Calculated properties

amorphous InGaZnO4 of low density (4.75 g/cm³), O atom (of a hydroxyl; neighbours Zn at 2.21 Å (which has 4 O), In at 2.26 Å (6 O), In at 2.43 Å (6 O); H at 0.973 Å; 0.97 Å from the defect) at interstitial H (charge +1; as a hydroxyl; nearest metals Zn at 2.6 Å, In at 2.6 Å, In at 2.7 Å, Ga at 3.3 Å and Ga at 3.6 Å), 1 eV broadening, energy scale calibrated to ZnO's measured peak | LAK with a full core hole on r2SCAN geometries (remark: not checked against measurements; a learned potential made the glass; includes a lasting rearrangement of the glass) | peak cross-section of the O K-edge absorption (1st of 2 peaks): 1.65 Mb | peak cross-section of the O K-edge absorption (2nd of 2 peaks): 0.83 Mb